First-principles data

| Formula | Space group | Case | Method | Remark | Result |
|---|---|---|---|---|---|
| Ta3In | P4/mmm | - | PET-OMat-S (machine-learned potential) | without LO-TO splitting | ω_max(Γ) 182 1/cm |
| tetragonal Al5Co2Ni2Ru(110) surface | P4mm, No. 99 | film thickness 4.1 Å | GGA-PBEsol | - | mean nearest-neighbour (NN) spacing 2.443 Å; extent of the slab's atomic coordinates along the surface normal 2.267 Å; minimum distance between any two atoms 2.420 Å |
| fergusonite LuNbO4 | - | Bi_Nb, 1/4 substitution | GGA-PBEsol | - | substitutional energy 7.05 eV |
| hexagonal CuGaHf | P-62m, No. 189 | - | r²SCAN | - | density of states N(E) averaged over approximately EF ± 0.4 eV 0.295 states/eV per atom |
| tetragonal Ge4NbNi2Zr | P4mm, No. 99 | - | HISS | - | density of states N(E) averaged over approximately EF ± 0.4 eV 0.230 states/eV per atom; spin polarisation of the electronic states near the Fermi level -3.44 %; maximum atom-resolved spin moment 0.642 Bohr magnetons |
| rhombohedral ordered Sn0.25Ge0.75(11-20) surface | R3m, No. 160 | 4.2 Å slab, dangling bonds saturated with H | GGA-PBEsol | - | E_surf with the bulk solid and H2 molecules as reference states 0.350 J/m^2 |
| Cd5STe4 | Cm | (010) surface, 4.5 Å film | r²SCAN | - | IP 5.74 eV |
| hexagonal HIOSr | P63mc, No. 186 | - | HSE06+SOC | - | calculated largest energy gap near the Fermi level 4.277 eV; calculated energy gap between occupied and unoccupied states 4.277 eV |
| orthorhombic ordered W0.25Mo0.75SSe | Pmm2, No. 25 | - | r²SCAN+rVV10 | - | a 3.237 Å; unit-cell parameter b 12.83 Å; unit-cell parameter c 5.602 Å |
| tetragonal BH4Na | P42/nmc, No. 137 | Ga_B, 1/8 substitution | MACE-MPA-0 (machine-learned potential) | - | substitutional energy 1.99 eV |
| WNi4 | I4/m | - | HISS | - | density of states N(E) averaged over approximately EF ± 0.2 eV 0.456 states/eV per atom |
| hexagonal CuNbPt | P-6m2, No. 187 | neutral Va_Cu, calculated in a cell of 36 atoms | r²SCAN | - | mean radial displacement of the defect's first coordination shell (positive outward) -0.015 Å; maximum change in position of a host atom 0.143 Å |